Calculated properties

Task: estimate the r2SCAN+rVV10 result for a freestanding (-101)-oriented monoclinic Hf0.5Zr0.5O2 (P21/c) thin film with a thickness of 8 cation layers (alternating Hf/Zr planes, (1×2) surface cell, no adsorbates) (remark: the same calculation in HSE06 missed its lab check; the k-mesh can miss a band edge).
Answer: ionization energy (IE) from the bulk VBM to the mean vacuum level of the two faces 6.70 eV